Simulation summary

Calculations on a substitutional Mn impurity (Mn$_{\mathrm{Si}}$) in Si (charge 0, spin 3/2, about C3v symmetry, nucleus: Mn with 4 Si at 2.42 to 2.48 Å, part of the defect and with the most spin) with r²SCAN on HSE06 geometries (remark: may be spin-contaminated) yield a net spin within the atom's Voronoi cell of 3.866 electrons.

With DD-PBE0 on HSE06 geometries, we obtain for C at the Si position (C$_{\mathrm{Si}}$) in β-Si$_3$N$_4$ (P6$_3$/m, hexagonal) (charge -1, spin 1/2, about C1 symmetry, nucleus: Si with 4 N at 1.72 to 1.79 Å, 3.0 Å from the atom with the most spin) (remark: this charge is never the stable one) a net spin within the atom's Voronoi cell of 0.024 electrons.

Calculations on C at the O position adjacent to N at the O position (C$_{\mathrm{O}}$–N$_{\mathrm{O}}$) in monoclinic HfO$_2$ (P2$_1$/c, monoclinic) (charge 0, spin 1/2, on the O site with 4 Hf at a mean 2.20 Å and the O site with 3 Hf at a mean 2.08 Å, about C1 symmetry, nucleus: O with 3 Hf at 2.02 to 2.14 Å, 2.92 Å from the atom with the most spin) with r²SCAN on HSE06 geometries (remark: this charge is never the stable one) yield a net spin within the atom's Voronoi cell of 0.030 electrons.

With HSE06, we obtain for Mn at the Si position (Mn$_{\mathrm{Si}}$) in 4H-SiC (4H polytype, charge -1, spin 2, on the quasi-cubic site of Si, about Cs symmetry, nucleus: Si with 4 C at 1.85 to 1.90 Å, 3.12 Å from the atom with the most spin, mean of 2 alike) a net spin within the atom's Voronoi cell of 0.018 electrons, a s-orbital spin population in the atom's PAW sphere of 0.004 electrons and an atomic p spin population ρ$_p$ (PAW sphere) of 0.007 electrons.

Calculations on F at the O position adjacent to Mg at the Si position (F$_{\mathrm{O}}$–Mg$_{\mathrm{Si}}$) in alpha-quartz SiO$_2$ (P3$_2$21, trigonal) (charge 0, spin 1/2, about C1 symmetry, nucleus: Si with 4 O at 1.59 to 1.67 Å, 1.67 Å from the atom with the most spin) with DD-PBE0 on HSE06 geometries (remark: HSE06, which gave the structure, may spread the hole too far) yield a net spin within the atom's Voronoi cell of -0.007 electrons.